DFT-PBEsol predicts that wurtzite AlN co-doped with Zn (12.5% of cation sites) and Si (12.5% of cation sites) (stress-free, one quasi-random Al36Zn6Si6N48 cell, single domain) (remark: the same calculation in r2SCAN+rVV10 missed its lab check) has a piezoelectric constant d33 of 5.2 pm/V, a piezoelectric constant d31 of -2.3 pm/V, a piezoelectric constant d15 of -3.4 pm/V and a piezoelectric constant d33,f of a clamped film (along c) of 3.78 pm/V.

DFT-PBEsol predicts that an Cu(110) substrate with a pseudomorphic V coating (remark: the same calculation in r2SCAN+rVV10 missed its lab check on wetting; the program warned about an electronic state) has a binding energy per atom of the first monolayer against free atoms (positive if bound) of 4.86 eV.